Simulation summary

| formula | symmetry | functional | remark | result |
|---|---|---|---|---|
| C8H14CaCl2N6O4 | P-1, no. 2 | r²SCAN+rVV10 | - | E_hull 106 meV/atom; cohesive energy Ec 4.64 eV per atom; ρ 1.64 g/cc |
| Sc3C2 | R-3c, no. 167 | r²SCAN | - | volume 15.3 Å³/atom |
| Sc3MgAg2 | P4/mmm | r²SCAN | - | DOS at the Fermi level 0.80 per eV per atom |
| RbNdSe2 | R-3m, no. 166 | r²SCAN+rVV10 | - | electron effective mass m* 0.53 m₀ |
| Tl2NiPd3Se6 | P-3m1, no. 164 | r²SCAN + spin-orbit coupling | - | VB spin splitting 0.00 meV; valence-band spin-splitting coefficient α 0.00 eV Å; conduction-band spin splitting Δc 0.00 meV; k-linear conduction-band spin-splitting coefficient 0.00 eV Å |
| Tl3Ce3GeS8 | R-3m, no. 166 | r²SCAN+rVV10 | - | net spin moment 0.07 Bohr magnetons per atom |
| Nb14RhPd | Cmmm, no. 65 | r²SCAN | - | lightness in the CIE L*a*b* color space 84; a* value 0.00; CIELAB b* 7; metric chroma C*ab 7 |
| Heusler Fe2CrGa | Fm-3m, no. 225 | r²SCAN | - | intraband plasma frequency 3.39 eV; Fermi velocity vF (rms) 3.23 ×10⁵ m/s; ρ·λ 14.9 ×10⁻¹⁶ Ω m² |
| TaFeCo2 | P4/mmm, no. 123 | r²SCAN + spin-orbit coupling | - | magnetocrystalline anisotropy coefficient -1.24 MJ/m³; magnetocrystalline energy -0.13 meV per magnetic atom; μ₀M_spin 0.68 T |
| ScRuZn2 | I4/mmm, no. 139 | r²SCAN | metallic, and in good metals electrons carry most of the heat | Wiedemann–Franz estimate of κe at T = 300 K 48 W/m·K; bulk/shear modulus ratio 2.79; longitudinal wave velocity 5.13 km/s; S-wave velocity VS 2.53 km/s; average sound velocity 2.84 km/s; Debye temperature θD 343 K; κL,min 0.93 W/m·K |
| perovskite TbRhO3 | - | r²SCAN | - | bulk/shear modulus ratio 2.68; longitudinal wave velocity 5.91 km/s; S-wave velocity VS 2.95 km/s; average sound velocity 3.31 km/s; Debye temperature θD 437 K; κL,min 1.3 W/m·K |
| TlCaSbI6 | P312, no. 149 | r²SCAN+rVV10 | - | effective mass of holes in the a–b plane 1.0 m₀; c-axis hole mass mh,c 1.9 m₀ |
| Ca3Ni2Ge4 | C2/m, no. 12 | r²SCAN | - | DOS at the Fermi level 0.48 per eV per atom |
| Y2HfS5 | Cmcm | r²SCAN+rVV10 | - | average net Bader charge per Y atom 2.04 e; average net Bader charge per Hf atom 2.29 e; average net Bader charge per S atom -1.27 e |
| CoP4O12 | P21, no. 4 | r²SCAN+U | - | E_hull 88 meV/atom; ρ 2.56 g/cc |
| Fe7O8 | P-1 | r²SCAN+U | - | depth of the other spin channel's band edge below the valence band maximum 0.09 eV; CBM offset between the two spin channels 0.41 eV |